DFT results

[TiF2(OH)2(H2O)2](aq) (singlet with a distorted octahedral ligand arrangement) was studied in ωB97M-V/SMD//B3LYP-D4 with no outer waters, where its Wiberg bond index (WBI) between Ti and F equals 0.66, its WBO(Ti–OH) equals 1.03, its smallest Ti–O(water) Wiberg bond index (WBI) equals 0.23 and its highest WBI among the Ti–H2O bonds equals 0.24.